Formula; Symmetry; System; Method; Remark; Result; experiment
orthorhombic barium germanate; -; -; r²SCAN; -; formation energy from the elements -2.52 eV/atom; -
KSrNb2O6; #65; carbon on the oxygen site (site 1 of 2), on 1 of 18 sublattice sites; r²SCAN; -; "unit-cell edge length a 8.031 angstrom; b 8.021 angstrom; lattice parameter c 4.072 angstrom; average bond length at the dopant site (2 nearest neighbors) 1.949 angstrom; volumetric strain based on volume per atom 1.274 %"; -
Sr4Hf3TiO12; P-1; neutral O vacancy (site 1 of 6), 40-atom cell, from the pure elements; vdW-DF2; doubtful: it includes the strain energy of another functional's geometry; formation energy 7.11 eV; -
(11-20)-oriented SrCu3 surface; #166; 8.3-Å-thick slab; HSE06; doubtful; work function φ 3.28 eV; -
Fe2Se3; R-3c; -; r²SCAN; -; volume 16.2 Å3/atom; -
orthorhombic magnesium metasilicate perovskite; -; gallium on the magnesium site, on 1 of 8 sublattice sites; r²SCAN; -; "unit-cell edge length a 4.950 angstrom; b 6.930 angstrom; lattice parameter c 4.801 angstrom; average bond length at the dopant site (8 nearest neighbors) 2.317 angstrom; volumetric strain based on volume per atom 1.343 %"; -
CaTiO3; R-3; (10-11) surface, 4.4 Å film; PBEsol+DMFT; -; computed bandgap 4.83 eV; bulk CaTiO3 (orthorhombic, Pnma): band gap = 3.6 eV
Au2Ga2Sb; P63/mmc; -; PBEsol; -; mean density of states in a window of roughly ±0.4 eV centred on EF 0.354 states/eV per atom; -
CsKAgSb; P21/m; neutral Ag-on-K antisite, 32-atom cell; r²SCAN; -; "mean outward displacement of first-shell atoms from the defect site -0.131 angstrom; maximum host-atom displacement 0.657 angstrom"; -
MgZn2S3; Cmc21; -; PBEsol; -; "Hill-averaged shear modulus GH 26.37 GPa; E_VRH 70.43 GPa; isotropic Poisson ratio (VRH) 0.336; longitudinal sound speed in the polycrystalline material 5.578 km s⁻¹; polycrystalline shear wave velocity 2.775 km s⁻¹; θD from elastic constants 339.8 K"; -
NbSn2S3Se3; #156; arsenic on the selenium site (site 1 of 3), on 1 of 12 sublattice sites; r2SCAN+D3(BJ); -; "unit-cell edge length a 3.640 angstrom; lattice parameter c 18.11 angstrom; average bond length at the dopant site (3 nearest neighbors) 2.574 angstrom; volumetric strain based on volume per atom -0.157 %"; -
Np4O4IBr3; I4mm; -; rev-vdW-DF2; -; largest single-site spin moment (m_max) 3.909 μ_B; -
PtCo2RuAl4; #139; -; PBEsol; -; magnetization M 0.01 Bohr magnetons per atom; -
Ta4CuTe4Se4; #119; -; PBEsol; -; "unit-cell edge length a 7.573 angstrom; lattice parameter c 10.75 angstrom"; -
Si2Te; #63; 2D sheet, 2L; rVV10; -; energy of cleavage 0.43 J/m^2; -
LaYBC2; #107; -; PET-OMat-S (machine-learned potential); -; lowest zone-centre optic mode frequency (negative when imaginary) 115.3 1/cm; -
ilmenite-type zinc metatitanate; #148; sodium on the titanium site, on 1 of 8 sublattice sites; WC; -; "net spin magnetic moment per cell 3 μ_B; largest single-site spin moment (m_max) 0.438 μ_B"; -
In4Al3Sb7; Imm2; Pb substituting for In (site 2 of 2), 1 in 8; TASK; -; "computed largest eigenvalue gap in the neighborhood of the Fermi level 0.431 eV; computed energy of the lowest unoccupied state relative to the highest occupied state 0.000 eV"; -
SrHfP2; #160; -; PET-MAD-S 1.6 (machine-learned potential); -; "elastic stiffness constant C44 48.55 GPa; isotropic Poisson ratio (VRH) 0.239; longitudinal sound speed in the polycrystalline material 4.969 km s⁻¹; polycrystalline shear wave velocity 2.909 km s⁻¹; θD from elastic constants 338.2 K"; -
(100)-oriented In2Ga3P4As surface; #44; 4.0-Å-thick slab; PBEsol; -; CBM depth below vacuum 3.93 eV; -
(11-20)-oriented Ti2AlC surface; #160; 9.1-Å-thick slab; r²SCAN; -; work function φ 2.99 eV; -
Ta4NbW5; #123; -; r2SCAN+SOC; doubtful: it includes the strain energy of another functional's geometry; formation energy from the elements -0.08 eV/atom; -
HfTiMoCo; #216; neutral titanium vacancy, 32-site supercell, all Δμ = 0 relative to the elemental phases; PET-OMat-S (machine-learned potential); -; formation energy 4.17 eV; -
HfCo4Zn8; #12; neutral cobalt on the zinc site (12-fold site), 26-atom supercell; PBEsol; -; "mean density of states in a window of roughly ±0.4 eV centred on EF 0.755 states/eV per atom; spin polarization ratio near the Fermi energy -34.94 %; net spin magnetic moment per cell 7.89 μ_B; largest single-site spin moment (m_max) 0.991 μ_B"; -
RaCd2P2; #139; neutral phosphorus vacancy, 25-atom supercell; HSE06; doubtful; "net spin magnetic moment per cell 0.254 μ_B; largest single-site spin moment (m_max) 0.009 μ_B"; -
CsK4H5; C2/m; -; HSE06; -; shortest interatomic distance 2.763 angstrom; -
Ca2Rh4NiB4; #69; zirconium on the calcium site, on 1 of 8 sublattice sites; PBEsol; -; mean density of states in a window of roughly ±0.4 eV centred on EF 0.249 states/eV per atom; -
MgNbCo2; #123; -; PBEsol; -; lowest zone-centre optic mode frequency (negative when imaginary) 158.7 1/cm; -
chalcopyrite zinc germanium arsenide; #122; lead on the germanium site, on 1 of 10 sublattice sites; r2SCAN-L; doubtful: it includes the strain energy of another functional's geometry; energy of substitution 0.61 eV; -
(001)-oriented V3Ru surface; #63; 4.2-Å-thick slab; PBEsol; -; surface energy per unit area 3.05 J/m^2; -
LaPt3Al2; Cmcm; neutral La-on-Al antisite, 24-atom cell; r²SCAN; -; mean density of states in a window of roughly ±0.4 eV centred on EF 0.436 states/eV per atom; -
(110)-oriented Ga8Sn surface; #139; 12.3-Å-thick slab; PBEsol; -; work function φ 4.30 eV; -